Calculated properties

When an Ca atom inserted into amorphous ZrO2 (q = +2 e, averaged over the simulation cells) is calculated with DD-PBE0 on r2SCAN geometries (remark: not checked against measurements; a learned potential made the glass; a lower path may be missing), the overall barrier to travel 10 Å from the most stable position is 4.05 eV.
We ran PBEsol on r2SCAN geometries on an Ru atom inserted into amorphous Hf2Si2O5N2 (q = 0 e, averaged over the simulation cells) (remark: not checked against measurements; a learned potential made the glass; a lower path may be missing) and found that its overall barrier to travel 10 Å from the most stable position is 2.35 eV.
We ran DFT (r2SCAN) on an extra W atom in porous OSG (SiCOH) with CH3:Si = 2:3 (q = +1 e, averaged over the simulation cells) (remark: not checked against measurements; the glass is a bond-switching model; a saddle is unconfirmed; an electronic state is unsure; a lower path may be missing) and found that its overall barrier to travel 10 Å from the most stable position is 2.54 eV.
When an Zn atom inserted into amorphous SnO2 (q = +2 e, averaged over the simulation cells) is calculated with r2SCAN+rVV10 on r2SCAN geometries (remark: not checked against measurements; a learned potential made the glass; may be too low, as a lower state was found), the overall barrier to travel 10 Å from the most stable position is 2.56 eV.
We ran DFT (r2SCAN) on an extra Rh atom in amorphous Na2Si2O5 (charge +1, mean over cells) (remark: not checked against measurements; a learned potential made the glass) and found that its overall barrier to travel 10 Å from the most stable position is 2.50 eV.
We ran DD-PBE0 on r2SCAN geometries on an extra Ge atom in amorphous sp²-bonded BN (charge 0, mean over cells) (remark: not checked against measurements; the glass is a bond-switching model; the guest binds to a flaw of the glass in some cells; a lower path may be missing; the glass settles at the lowest site, which raises the barrier; may be too low, as a lower state was found) and found that its overall barrier to travel 10 Å from the most stable position is 3.91 eV.
We ran HSE06 on r2SCAN geometries on an extra Pd atom in amorphous HfO2 (charge 0, mean over cells) (remark: not checked against measurements; a learned potential made the glass; may be too low, as a lower state was found) and found that its overall barrier to travel 10 Å from the most stable position is 2.34 eV.
We ran PBEsol on r2SCAN geometries on an extra Ru atom in amorphous CaMgSi2O6 (charge 0, mean over cells) (remark: not checked against measurements; a learned potential made the glass) and found that its overall barrier to travel 10 Å from the most stable position is 2.33 eV.
We ran PBEsol on r2SCAN geometries on a single Au atom inserted into an amorphous SiCN:H network with 39 at.% H (q = 0 e, averaged over the simulation cells) (remark: not checked against measurements; the glass is a bond-switching model; a lower path may be missing; charge or spin leaves the guest in some cells) and found that its overall barrier to travel 10 Å from the most stable position is 1.46 eV.
When an Rh atom inserted into amorphous Hf2Si2O5N2 (q = +1 e, averaged over the simulation cells) is calculated with PBEsol on r2SCAN geometries (remark: not checked against measurements; a learned potential made the glass), the overall barrier to travel 10 Å from the most stable position is 2.02 eV.
We ran PBEsol on r2SCAN geometries on an extra Co atom in amorphous SiOₓ with x = 1.5 (charge 0, mean over cells) (remark: not checked against measurements; the glass is a bond-switching model; an electronic state is unsure) and found that its overall barrier to travel 10 Å from the most stable position is 2.00 eV.
We ran DFT (r2SCAN) on an added rhodium atom in amorphous SiOₓ at x = 1.75 (q = 0 e, averaged over the simulation cells) (remark: not checked against measurements; the glass is a bond-switching model) and found that its overall barrier to travel 10 Å from the most stable position is 2.09 eV.